{"compound": "monoclinic thallium selenide (Tl2Se3)", "space_group": "C2/c", "method": "r²SCAN+rVV10", "remark": "has imaginary modes", "minimum phonon frequency (negative if imaginary) [1/cm]": -36, "maximum phonon frequency [1/cm]": 246}
{"compound": "tetragonal ordered Hf0.5Zr0.5O2", "space_group": "P4/nbm", "method": "DFT-r2SCAN", "remark": "has imaginary modes", "minimum phonon frequency (negative if imaginary) [1/cm]": -140, "maximum phonon frequency [1/cm]": 758, "highest zone-centre LO frequency [1/cm]": 722}
{"compound": "tetragonal manganese scandium tungsten oxide (MnScWO6)", "space_group": "P42nm", "method": "r²SCAN+U", "remark": "has imaginary modes", "minimum phonon frequency (negative if imaginary) [1/cm]": -129, "maximum phonon frequency [1/cm]": 855}
{"compound": "cubic magnesium chromium oxide (Mg6CrO8)", "space_group": "Fm-3m", "method": "r²SCAN+U", "remark": "has imaginary modes", "minimum phonon frequency (negative if imaginary) [1/cm]": -142, "maximum phonon frequency [1/cm]": 714, "highest zone-centre LO frequency [1/cm]": 705}
{"compound": "Ba2AgCuTe2F2", "space_group": "P-4m2", "method": "DFT-r2SCAN", "remark": "has imaginary modes", "minimum phonon frequency (negative if imaginary) [1/cm]": -20, "maximum phonon frequency [1/cm]": 319, "highest zone-centre LO frequency [1/cm]": 319}
{"compound": "Cu2O", "space_group": "Fd-3m", "method": "DFT-r2SCAN", "remark": "has imaginary modes", "minimum phonon frequency (negative if imaginary) [1/cm]": -27, "maximum phonon frequency [1/cm]": 699, "highest zone-centre LO frequency [1/cm]": 699}
{"compound": "orthorhombic lithium tantalum oxide (LiTaO3)", "space_group": "Pnma", "method": "DFT-r2SCAN", "remark": "has imaginary modes", "minimum phonon frequency (negative if imaginary) [1/cm]": -92, "maximum phonon frequency [1/cm]": 898, "highest zone-centre LO frequency [1/cm]": 898}
{"compound": "cubic BiAgCs2Br6", "method": "r²SCAN+rVV10", "remark": "has imaginary modes", "minimum phonon frequency (negative if imaginary) [1/cm]": -15, "maximum phonon frequency [1/cm]": 187}
{"compound": "Fe3Pt2", "space_group": "P4/mmm", "method": "DFT-r2SCAN", "remark": "has imaginary modes", "minimum phonon frequency (negative if imaginary) [1/cm]": -64, "maximum phonon frequency [1/cm]": 314}
{"compound": "stillwellite-type SrBAsO5", "method": "DFT-r2SCAN", "remark": "has imaginary modes", "minimum phonon frequency (negative if imaginary) [1/cm]": -72, "maximum phonon frequency [1/cm]": 1168, "highest zone-centre LO frequency [1/cm]": 1160}
{"compound": "cubic AlGdO3", "method": "DFT-r2SCAN", "remark": "has imaginary modes", "minimum phonon frequency (negative if imaginary) [1/cm]": -249, "maximum phonon frequency [1/cm]": 861, "highest zone-centre LO frequency [1/cm]": 815}
{"compound": "orthorhombic ScCuGeTe3", "space_group": "Cmcm", "method": "r²SCAN+rVV10", "remark": "has imaginary modes", "minimum phonon frequency (negative if imaginary) [1/cm]": -37}
{"compound": "monoclinic strontium tin oxide (Sr4Sn4O11)", "space_group": "Pm", "method": "DFT-r2SCAN", "remark": "has imaginary modes", "minimum phonon frequency (negative if imaginary) [1/cm]": -53, "maximum phonon frequency [1/cm]": 750, "highest zone-centre LO frequency [1/cm]": 747}
{"compound": "rhombohedral silver rhodium sulfide (AgRhS2)", "space_group": "R3m", "method": "DFT-r2SCAN", "remark": "has imaginary modes", "minimum phonon frequency (negative if imaginary) [1/cm]": -27, "maximum phonon frequency [1/cm]": 384}
{"compound": "monoclinic sodium hafnium vanadium fluoride (NaHf2VF11)", "space_group": "C2/m", "method": "r²SCAN+U", "remark": "has imaginary modes", "minimum phonon frequency (negative if imaginary) [1/cm]": -52, "maximum phonon frequency [1/cm]": 652, "highest zone-centre LO frequency [1/cm]": 650}
{"compound": "Bi3Cu2Sb3O14", "space_group": "R-3m", "method": "DFT-r2SCAN", "remark": "has imaginary modes", "minimum phonon frequency (negative if imaginary) [1/cm]": -69}
{"compound": "SiO2", "space_group": "Cmc21", "method": "DFT-r2SCAN", "remark": "has imaginary modes", "minimum phonon frequency (negative if imaginary) [1/cm]": -20, "maximum phonon frequency [1/cm]": 1270, "highest zone-centre LO frequency [1/cm]": 1270}
{"compound": "orthorhombic silver aluminum fluoride (AgAlF5)", "space_group": "Immm", "method": "DFT-r2SCAN", "remark": "has imaginary modes", "minimum phonon frequency (negative if imaginary) [1/cm]": -122, "maximum phonon frequency [1/cm]": 736, "highest zone-centre LO frequency [1/cm]": 736}
{"compound": "orthorhombic AgYBaTeSe2", "space_group": "Cmcm", "method": "r²SCAN+rVV10", "remark": "has imaginary modes", "minimum phonon frequency (negative if imaginary) [1/cm]": -24, "maximum phonon frequency [1/cm]": 202, "highest zone-centre LO frequency [1/cm]": 202}
{"compound": "tetragonal iron aluminum germanide (Fe2AlGe)", "space_group": "P4/mmm", "method": "DFT-r2SCAN", "remark": "has imaginary modes", "minimum phonon frequency (negative if imaginary) [1/cm]": -162, "maximum phonon frequency [1/cm]": 361}
{"compound": "rhombohedral Bi2S3O12", "space_group": "R-3", "method": "DFT-r2SCAN", "remark": "has imaginary modes", "minimum phonon frequency (negative if imaginary) [1/cm]": -15, "maximum phonon frequency [1/cm]": 1223, "highest zone-centre LO frequency [1/cm]": 1223}
{"compound": "α-NiK3O2", "method": "DFT-r2SCAN", "remark": "has imaginary modes", "minimum phonon frequency (negative if imaginary) [1/cm]": -14, "maximum phonon frequency [1/cm]": 715, "highest zone-centre LO frequency [1/cm]": 713}
{"compound": "monoclinic CrS6F2", "space_group": "C2/m", "method": "r²SCAN+rVV10", "remark": "has imaginary modes", "minimum phonon frequency (negative if imaginary) [1/cm]": -144, "maximum phonon frequency [1/cm]": 484}
{"compound": "orthorhombic ordered AgTe0.5SeS0.5", "space_group": "Cmc21", "method": "r²SCAN+rVV10", "remark": "has imaginary modes", "minimum phonon frequency (negative if imaginary) [1/cm]": -27, "maximum phonon frequency [1/cm]": 328, "highest zone-centre LO frequency [1/cm]": 328}
{"compound": "K3AgCr2O8", "space_group": "P-3m1", "method": "DFT-r2SCAN", "remark": "has imaginary modes", "minimum phonon frequency (negative if imaginary) [1/cm]": -39, "maximum phonon frequency [1/cm]": 1025, "highest zone-centre LO frequency [1/cm]": 1025}
{"compound": "tetragonal thulium silver sulfide (TmAgS2)", "space_group": "I41md", "method": "DFT-r2SCAN", "remark": "has imaginary modes", "minimum phonon frequency (negative if imaginary) [1/cm]": -65, "maximum phonon frequency [1/cm]": 344, "highest zone-centre LO frequency [1/cm]": 324}
{"compound": "monoclinic lead platinum bromide (PbPtBr6)", "space_group": "C2/c", "method": "r²SCAN+rVV10", "remark": "has imaginary modes", "minimum phonon frequency (negative if imaginary) [1/cm]": -19, "maximum phonon frequency [1/cm]": 240, "highest zone-centre LO frequency [1/cm]": 240}
{"compound": "C6H3F3", "space_group": "C2/c", "method": "r²SCAN+rVV10", "remark": "has imaginary modes", "minimum phonon frequency (negative if imaginary) [1/cm]": -30, "maximum phonon frequency [1/cm]": 3224}
{"compound": "SrLaAuS3", "space_group": "Cmcm", "method": "DFT-r2SCAN", "remark": "has imaginary modes", "minimum phonon frequency (negative if imaginary) [1/cm]": -26, "maximum phonon frequency [1/cm]": 283}
{"compound": "tetragonal calcium titanium oxide (Ca2TiO4)", "space_group": "I4/mmm", "method": "DFT-r2SCAN", "remark": "has imaginary modes", "minimum phonon frequency (negative if imaginary) [1/cm]": -142, "maximum phonon frequency [1/cm]": 896, "highest zone-centre LO frequency [1/cm]": 824}
{"compound": "hexagonal CaCuBi intermetallic", "space_group": "P63/mmc", "method": "r²SCAN+rVV10", "remark": "has imaginary modes", "minimum phonon frequency (negative if imaginary) [1/cm]": -23}
{"compound": "hexagonal Mn3AsO8", "space_group": "P63mc", "method": "r²SCAN+U", "remark": "has imaginary modes", "minimum phonon frequency (negative if imaginary) [1/cm]": -412}